When an unbroken, regular In-O bond in the vicinity of the a-SiO2-on-a-InGaZnO4 interface (model no. 2) (0.4 Å into the amorphous SiO2 from interface 1, total charge 0, reaction: among the atoms of In-O + HCl, a step that breaks In-O, In-O and In-O and forms In-O, In-O, In-Cl and Zn-O) is calculated with r2SCAN+rVV10 (remark: one path at one site in one model; a more direct path may be much lower; an end point may not be fully relaxed; may include a change elsewhere in the stack; not checked against measurements), the activation energy of the forward reaction is 0.57 eV and the reverse energy barrier is 0.52 eV.
When a Si dangling bond with two C back-bonds and one N back-bond near the nitridated SiO2/4H-SiC(11-20) interface (0.6 Å into the 4H-SiC from interface 1, total charge 0, reaction: Si-F + H2O → Si-OH + HF) is calculated with RPBE (remark: one path at one site in one model; an end point may not be fully relaxed; the reactants have a lower arrangement; not checked against measurements), the activation energy of the forward reaction is 1.11 eV and the E_FS − E_IS is 0.75 eV.
When a Si dangling bond (backed by three O) near the interface of SiO2 on Si(001) (model 2) (2.6 Å into the amorphous SiO2 from interface 1, total charge 0, reaction: Si-H + H2O → Si-OH + H2) is calculated with r2SCAN meta-GGA (remark: one path at one site in one model; not checked against measurements), the activation energy of the forward reaction is 1.80 eV.
When an O vacancy near the interface of SiO2 on Si0.75Ge0.25(001) strained to Si (0.9 Å into the Si0.75Ge0.25 from interface 1, total charge 0, reaction: Si-Si + H2 → Si-H + H-Si) is calculated with RPBE (remark: one path at one site in one model; the reactants have a lower arrangement; not checked against measurements), the activation energy of the forward reaction is 1.47 eV and the E_FS − E_IS is -0.28 eV.